DFT results

ordered CaHf₀.₅Zr₀.₅O₃ in P4/mmm by HSE03 → calculated band gap 4.80 eV
SnPtSe₄ in P-3m1 by optB88-vdW → density of states within about 0.2 eV of the Fermi level 0.157 states/eV per atom
NaGe in Fd-3m by PBE → density 3.593 g/cm³, mean distance to the nearest neighbour 3.062 Å, lattice constant a 7.071 Å, mean distance from the Ge site to its 8 nearest neighbours 3.062 Å; vs observed: NaGe (monoclinic, P21/c): density 3.09 g/cm³
LiGaSSe in P3m1, biaxially strained by +2% in the (0001) plane, cell otherwise fixed by PBE+D3(BJ) → mean distance to the nearest neighbour 2.415 Å, shortest distance from Ga to its first shell of neighbours 2.466 Å, longest distance from Ga to its first shell of neighbours 2.523 Å
MoSeTe in R3m, strained +4.5% in shear between [1-100] and [0001] by r2SCAN+D3(BJ)-ATM → hole mass (harmonic mean over directions) 1.098 m_e, energy relative to the unstrained cell 2.525 meV/atom, shear stress 0.822 GPa
PtNiSi₄ in R-3m by PET-OMat-S (machine-learned potential) (remark: without LO-TO splitting) → highest zone-center phonon frequency 361 cm-1
LiCuVO4 in Imma, -4.5% biaxial strain in the (010) plane by PBEsol → longest distance from O to its first shell of neighbours 2.011 Å
Sr₃Hf₂O₇ in I4/mmm, keeping the Sr₃Ti₂O₇ lattice by r2SCAN+SOC → hole mass (harmonic mean over directions) 0.672 m_e